PBE+U run on Cu2HgSnS4 in I-4 (remark: doubtful: it includes the strain energy of another functional's geometry) finished: total energy with respect to the I-42m structure = 5.24 meV atom⁻¹
MACE-MPA-0 (machine-learned potential) run on Ba2HfZrO6 in No. 123 finished: volume per atom = 15.1 Å³/atom
DFT (PBE) run on CaSrTi2O6 in No. 25, -1% biaxial strain parallel to (001) finished: cell parameter a = 3.840 Å, unit-cell edge length b = 7.678 Å, c = 4.190 Å, mass per unit volume = 4.294 g/cm3, mean NN distance = 1.997 Å, shortest O nearest-neighbour distance = 1.795 Å
MACE-MPA-0+D3(BJ) (machine-learned potential) run on Ga4AlSb5 in No. 119 finished: lowest optical-branch frequency at the BZ center (negative for an imaginary mode) = 46.14 cm^-1